{"formula": "KLaHfPbO6", "sg": "#216", "xc": "DFT (r2SCAN)", "calculated band gap [eV]": 3.27}
{"formula": "Ga3Al3P4As2", "sg": "#25", "case": "+2% uniaxial strain along [010]", "xc": "GW (G0W0@PBE)", "calculated band gap [eV]": 1.92}